Mo(CO)5 + GeH4 → MoH(GeH3)(CO)5 (gas phase, oxidative addition) / ωB97M-V on a saddle from the learned potential OrbMol-v2 (remark: not checked against measurements; DFT didn't confirm this saddle) / transition-state energy without ZPE or thermal corrections vs. the free reactants (singlet route, step 2 of 2): 196.9 kJ/mol
amorphous InGaZnO4 with 6.9 OH/nm², band of the symmetric C-H stretch of CH3 bonded to Si (the higher in wavenumber of 2 such; one mode per cell) at the reacting site after the step O-H* + O-SiMe2(NMe2)* → (O)2SiMe2* + HNMe2 (earlier: SiMe2(NMe2)2 binds at O-H and loses NMe2 as HNMe2), 1.2 nm² cell / rev-vdW-DF2 (remark: such values missed their lab check in r2SCAN+rVV10; one small patch, and a learned potential made the glass; the product may have lower forms) / harmonic wavenumber: 2937 cm⁻¹
gas-phase ion-pair formation e⁻ + Cr(CO)4(SMe2) → Cr(CO)4⁻ + Me2S⁺ + e⁻ / r2SCAN-D4//ωB97X-D3(BJ) (remark: not checked against measurements) / thermodynamic threshold energy at 0 K: 7.99 eV
c-indium oxide, V_In-Mg_In associate, on the In site with 6 O neighbours at a mean 2.18 Å and the In site with 6 O neighbours at a mean 2.19 Å, net spin 4 μB at charge +2 and 3 μB at charge +1 / DD-r2SCAN + one-dimensional multiphonon theory with HSE06 coupling (remark: the same atoms are lower as another defect; from an extrapolated curve; other routes probably dominate; such values missed their lab check badly, and real capture can be far faster) / electron-capture cross section of the +2 charge state at 300 K, direct multiphonon process: 6.1e-19 cm²
monoclinic HfO2 [P21/c], S on O's site next to Zr on Hf's site, in its lowest form at each charge / hybrid DFT (HSE06) (remark: the supercell may bias an open shell's anisotropy; not checked against measurements) / dE_f/dε_∥ ((001) biaxial strain, tension positive, charge state -1, EF = E_VBM): -328 meV/% / linear coefficient of E_f(ε) for uniaxial stress in the [100] direction, ε > 0 in tension, charge state -1, εF at the VBM: -69 meV/%
interstitial H in non-crystalline In-W oxide of metal ratio In:W = 14:1, 156-atom sample no. 3 / HSE06 (relaxed in HSE06) (remark: a learned potential made the glass; not checked against measurements; the RPA puts such levels lower in energy) / charge transition level ε(+1/-1) below the CBM using the lowest-energy site of each charge state (-1 state restricted to the hydride): -1.21 eV / E_CBM − ε(+1/-1), each charge state in its own ground-state site: -0.93 eV
N vacancy near the interface of pseudomorphic Al0.5Ga0.5N on GaN(0001), 6.0 Å into the Al0.5Ga0.5N from interface 1, the Ga face, (0001), of GaN against Al0.5Ga0.5N, at a site bonded to 2 Al + 2 Ga, Fermi level at the VBM of GaN, against N2 molecules / hybrid DFT (HSE06) (remark: one site in one model; not checked against measurements) / formation energy (q = +3): 0.32 eV / formation energy (q = +2): 1.10 eV / formation energy (q = +1): 1.70 eV / formation energy (q = 0): 5.07 eV / formation energy (q = -1): 8.72 eV
third intermediate in the aqueous cleavage of the Si-N bond of Si(NH2)2(OH)-NHSiH3 (a cluster model of silicon nitride) by NH2OH (by its O), 3 further explicit waters, etchant at 1 mol/L, associative path; at this point: adduct / ωB97M-V/SMD//B3LYP-D4 / Si(central)–N(leaving) Wiberg index: 0.45